Ag at the coincidence interface of Cu(111) with Mo(110), most stable site, one solute atom per 1.11 nm², matched at 10:8 surface cells, rotated by 5.3°, Mo strained by 0.3% and -1.7%
functional: DFT-r2SCAN
remark: an idealized interface, with no sites tried inside the Mo
minimum Ag-Cu distance from the solute: 2.57 Å
Q_Bader(Ag solute): -0.17 e
Voronoi volume of the Ag solute: 12.5 Å^3